bond scission in Ta(CH3O)4(NH3)* to give Ta(CH3O)3(NH3)* and CH3O* on the N-terminated ε-TaN(10-11) slab / rev-vdW-DF2 (remark: the barrier may be too low, as DFT didn't follow the whole path) / TS Ta···O distance (bond cleavage): 2.76 Å / modulus of the imaginary harmonic frequency of the transition structure on a rigid slab: 116 cm^-1 / net atomic Bader charges summed over the adsorbate in the transition state: -0.32 e / zero-point energy correction to the forward activation energy: -0.04 eV